Simulation summary

| formula | case | functional | mean Sn-Te bond length [Å] | shortest H···H contact between neighboring molecules [Å] | shortest intermolecular carbon–hydrogen contact distance [Å] | shortest intermolecular tellurium–hydrogen contact distance [Å] | shortest intermolecular tellurium–tin contact distance [Å] |
|---|---|---|---|---|---|---|---|
| solid Sn(C12H28NP2Te2)2 (C12H28NP2Te2 has SMILES CC(C)P(=[Te])(N=P([Te-])(C(C)C)C(C)C)C(C)C) | molecular crystal, space group C2/c, 4 formula units per primitive cell | rev-vdW-DF2 | 3.039 | 2.10 | 2.71 | 3.08 | 3.56 |